4H-CSi in P63mc, #186, carbon vacancy, 4H polytype, charge -1, spin 1/2, on the quasi-cubic site of C, about Cs symmetry, nucleus: C with 4 Si at 1.86 to 1.89 Å, 3.73 Å from the atom with the most spin, mean of 2 alike by HSE06 → isotropic ¹³C hyperfine coupling constant 2.18 MHz, ¹³C anisotropic hyperfine parameter b (A∥ = a + 2b) 1.03 MHz, net unpaired spin inside the atomic Voronoi polyhedron 0.009 electrons, atomic p spin population ρp (PAW sphere) 0.005 electrons
cubic diamond (C), carbon self-interstitial, charge -1, spin 1/2, about C2v symmetry, nucleus: C with 4 C at 1.56 to 1.58 Å, 2.56 Å from the atom with the most spin, mean of 2 alike by DD-PBE0 on HSE06 geometries → isotropic ¹³C hyperfine coupling constant 9.87 MHz, ¹³C anisotropic hyperfine parameter b (A∥ = a + 2b) 0.91 MHz, net unpaired spin inside the atomic Voronoi polyhedron 0.008 electrons